r²SCAN+rVV10 gives monoclinic MgGa(HAsO4)(AsO4)·2H2O (P2_1, #4) a crystallographic density D_x of 3.44 g/cm^3, a decomposition energy ΔE_d (compound minus competing phases) of 17 meV/atom and an E_coh per atom of 4.26 eV atom⁻¹.